DFT results

We ran r²SCAN on PdHf₇O₁₆ (P1) and found that its net magnetic moment μ is 0.00 Bohr magnetons per atom.
We ran r2SCANh on Mg₁₅BeS₁₆ (I4̄3m) and found that its net magnetic moment μ is 0.00 Bohr magnetons per atom.
When ScSbF₈ (C2/m) is calculated with DD-r2SCANH with spin-orbit coupling, the calculated E_gap is 11.82 eV.
When HfZrO4 (P2/c) is calculated with r²SCAN, the V/N is 12.4 Å³/atom.
When Gd15CuSi8O40 (P1) is calculated with r²SCAN, the shear modulus G is 55 GPa and the modulus of elasticity in tension is 145 GPa.
We ran r2SCAN+rVV10 on BiScO₄ (100) (I4₁md) and found that its semilocal electron affinity χ = E_vac − EC is 7.32 eV and its semilocal ionization energy is 7.76 eV.
When BaTiN₂ (P4/nmm) is calculated with r²SCAN, the bulk modulus K is 110 GPa.
When NbRuSi₂ (Pnnm) is calculated with r²SCAN, the shear modulus G is 113 GPa and the modulus of elasticity in tension is 288 GPa.
We ran r²SCAN on Ta2Ir5Pd (P4/mmm) and found that its V/N is 14.9 Å³/atom.
We ran r2SCAN+rVV10 on Cd₃BeTe₄ (I4̄2m) and found that its bulk modulus K is 47 GPa.
We ran r²SCAN on a neutral Se monovacancy (VSe) in CaLu₂HfSe₆ (Cmcm) and found that its net moment change per monovacancy (ΔM_vac) is 0.00 μ_B.
When Ni₃GaGe₄Si (101) (Imm2) (no spin) is calculated with r²SCAN, the E_surf is 0.93 J m-2.